Within DFT (r2SCAN), a neutral As vacancy (next to 1 Al and 3 In) in ordered In0.75Al0.25P0.625As0.375 (P1) (supercell size: 32 atoms) is found to have an average outward breathing displacement of the defect's nearest neighbours of -0.230 angstrom and a maximum atomic displacement in the host lattice of 0.689 angstrom.
Within DFT (PBEsol), Ga4In4Te7I (Cm) (small pair separation) is found to have a shortest I–I distance of 3.937 angstrom.
Within HISS, Hf at the Ti position in NiWTi2 (Fm-3m) (substitution level 1/16) is found to have a near-Fermi-level density of states (DOS, window half-width ≈ 0.4 eV) of 0.371 states/eV per atom.
CrPd4Au4 (I4/mmm) was studied in DFT (PBEsol) (remark: not the ground state), where its near-Fermi-level density of states (DOS, window half-width ≈ 0.2 eV) equals 0.754 states/eV per atom, its spin polarization ratio near the Fermi energy equals 48.76 %, its G_VRH equals 54.25 GPa, its Hill Young's modulus EH equals 148.1 GPa, its C11 equals 262.0 GPa and its C12 equals 122.2 GPa.